Simulation summary

Task: estimate the r²SCAN+D3(BJ) result for F₆NNiO₂ [Cmmm] (at a pressure of 1.5 GPa).
Answer: cell length b 6.552 angstrom, cell parameter along the c axis 5.385 angstrom, calculated density 3.318 g cm⁻³, average nearest-neighbor distance ⟨dNN⟩ 1.559 angstrom and ⟨dNN⟩ (Ni site, 6-fold coordination) 1.751 angstrom

Task: estimate the DFT-LDA result for BGaIn₂P₄ [Amm2].
Answer: mean atomic volume 19.8 Å³ per atom